Formula, Symmetry, Case, Theory, Remark, Result
TaAgS₂, No. 186, -, r²SCAN, -, "near-Fermi-level density of states (DOS, window half-width ≈ 0.4 eV) 0.134 states/eV per atom"
ZnPb4, Ccce, -, PW91, doubtful, "near-Fermi-level density of states (DOS, window half-width ≈ 0.4 eV) 0.442 states/eV per atom"
Sn₄S₄SeTe₃, No. 8, -, PW91, -, "near-Fermi-level density of states (DOS, window half-width ≈ 0.4 eV) 0.204 states/eV per atom"
TiMoSe4, P-6m2, -, GFN1-xTB (tight binding), doubtful: it relaxed to a cell whose proportions differ from the given one's by over 8%, "near-Fermi-level density of states (DOS, window half-width ≈ 0.4 eV) 0.663 states/eV per atom"
Pt₂BiSn, No. 187, -, GGA-PBE, -, "near-Fermi-level density of states (DOS, window half-width ≈ 0.4 eV) 0.434 states/eV per atom"
Co₂NiIrAl₄, No. 123, 2 + 2 superlattice, GGA-PBEsol, -, "near-Fermi-level density of states (DOS, window half-width ≈ 0.4 eV) 0.483 states/eV per atom"
PtNiSi, No. 216, -, GGA-PBEsol, -, "near-Fermi-level density of states (DOS, window half-width ≈ 0.4 eV) 0.464 states/eV per atom"
MgCuCo₂N, No. 123, 2 + 2 superlattice, rSCAN, -, "near-Fermi-level density of states (DOS, window half-width ≈ 0.4 eV) 0.511 states/eV per atom; spin polarisation near the Fermi level -52.33 %; max. atomic spin moment ms 1.928 μ_B"
CuRh, No. 166, 2 + 2 superlattice, rSCAN, -, "near-Fermi-level density of states (DOS, window half-width ≈ 0.4 eV) 0.925 states/eV per atom"
MoWSi4, Pmmn, 2 + 2 superlattice, GGA-PBEsol, -, "near-Fermi-level density of states (DOS, window half-width ≈ 0.4 eV) 0.123 states/eV per atom"
LiLaCdAs₂, No. 47, -, rSCAN, -, "near-Fermi-level density of states (DOS, window half-width ≈ 0.4 eV) 0.303 states/eV per atom"
C15 CaIr₂, -, -, GGA-PBEsol, -, "near-Fermi-level density of states (DOS, window half-width ≈ 0.4 eV) 0.898 states/eV per atom"